When LiPdSi<sub>2</sub> (space group #63) is calculated with PET-OMat-S (machine-learned potential), the formation energy is -0.32 eV/atom.
When Ag<sub>3</sub>Bi<sub>2</sub>K<sub>3</sub> (space group #187) is calculated with MACE-MPA-0 (machine-learned potential), the formation energy is 0.00 eV/atom.
When BaO<sub>6</sub>PbSnTi (space group #40) is calculated with PBE, the formation energy is -2.24 eV/atom.
We ran rVV10 on CdCu<sub>2</sub>O<sub>4</sub>Sn (space group #99) and found that its formation energy is -0.79 eV/atom.
We ran PBE on NTi (space group #139) (remark: doubtful: it includes the strain energy of another functional's geometry) and found that its formation energy is -1.35 eV/atom. In experiments on NTi (rock-salt (B1), Fm-3m), the formation enthalpy is -338 kJ/mol, or -1.75 eV/atom (293 K).
We ran PBEsol on PdSe (space group Fm-3m) (remark: doubtful: it includes the strain energy of another functional's geometry) and found that its formation energy is -0.21 eV/atom.
When TlAs (space group Pm-3m) is calculated with PBEsol, the formation energy is 0.30 eV/atom.
We ran PBE on O<sub>2</sub>Tc (space group #225) and found that its formation energy is -1.10 eV/atom. When O2Tc (monoclinic, P21/c) is measured, the formation enthalpy is -433 kJ/mol, or -1.5 eV/atom.
When Al<sub>5</sub>InN<sub>5</sub>P (space group #156) is calculated with PET-OMAD-S (machine-learned potential), the formation energy is -1.07 eV/atom.
We ran PBEsol on NbO<sub>4</sub>Ti (space group #31) and found that its formation energy is -2.91 eV/atom.
When CHf<sub>2</sub>N<sub>2</sub>Zr (space group #139) is calculated with PBEsol, the formation energy is -1.68 eV/atom.
We ran vdW-DF-cx on BaS (space group P63/mmc) (started as NiAs type) and found that its formation energy is -2.31 eV/atom. Measurements on BaS (NaCl type, Fm-3m) find a formation enthalpy of -443.5 kJ/mol (298 K).
We ran MACE-MPA-0 (machine-learned potential) on CrW2NbC4 (space group Pmm2) and found that its formation energy is -0.05 eV/atom.
When Cd<sub>3</sub>Se<sub>2</sub>Te (space group #156) (ordered P3m1 structure with 17% unlike-atom pairs) is calculated with r²SCAN+D4 (remark: doubtful: it includes the strain energy of another functional's geometry), the formation energy is -0.65 eV/atom.
When Ge<sub>2</sub>HfO<sub>5</sub>Zn (space group #156) is calculated with rev-vdW-DF2, the formation energy is -1.89 eV/atom.
When O<sub>5</sub>TaV (space group #31) is calculated with PBE, the formation energy is -2.55 eV/atom.
We ran r²SCAN+rVV10 on B<sub>2</sub>O<sub>7</sub>Sc<sub>2</sub>Sr (space group #155) and found that its formation energy is -3.21 eV/atom.
When AgF<sub>6</sub>FeK<sub>2</sub> (space group #225) is calculated with SCAN (remark: doubtful: it includes the strain energy of another functional's geometry), the formation energy is -2.54 eV/atom.
When HfZrGeSiO8 (space group I-4) is calculated with SevenNet-0+D3(BJ) (machine-learned potential), the formation energy is -2.93 eV/atom.
When CdIn (space group #221) is calculated with rev-vdW-DF2, the formation energy is 0.05 eV/atom.
When HfGeO4 (space group Pc) is calculated with LDA, the formation energy is -2.97 eV/atom.
When ZrSi3O8 (space group P3m1) is calculated with r²SCAN (remark: doubtful), the formation energy is -3.08 eV/atom.
We ran PET-MAD-S 1.6 (machine-learned potential) on AlN<sub>8</sub>ScY<sub>6</sub> (space group #10) and found that its formation energy is -1.85 eV/atom.
We ran MACE-MPA-0 (machine-learned potential) on CoSiW (space group #62) and found that its formation energy is -0.44 eV/atom.
We ran PBE+D3(BJ) on Ba<sub>3</sub>Bi<sub>3</sub>La<sub>2</sub> (space group #115) (remark: doubtful: it includes the strain energy of another functional's geometry) and found that its formation energy is -0.59 eV/atom.
When Pt<sub>3</sub>Sn<sub>2</sub>Zn<sub>3</sub> (space group #6) is calculated with PBE, the formation energy is -0.35 eV/atom.
When Ga<sub>2</sub>Li<sub>2</sub>Sr (space group #139) is calculated with PET-OMat-S (machine-learned potential), the formation energy is -0.29 eV/atom.
We ran LDA on PbSSnTe (space group #25) and found that its formation energy is -0.36 eV/atom.
When FeNi<sub>2</sub>Re (space group #47) is calculated with MACE-MPA-0 (machine-learned potential) (remark: not the ground state), the formation energy is 0.03 eV/atom.
When Au<sub>2</sub>CdS<sub>4</sub>Sn (space group #121) is calculated with PET-OMat-S+D3(BJ) (machine-learned potential), the formation energy is -0.26 eV/atom.
When CaO<sub>6</sub>PbSn<sub>2</sub> (space group #123) is calculated with SevenNet-0+D3(BJ) (machine-learned potential), the formation energy is -1.87 eV/atom.
When LiH<sub>2</sub>AlCO<sub>5</sub> (space group #74) is calculated with PBE+D3(BJ), the formation energy is -1.86 eV/atom.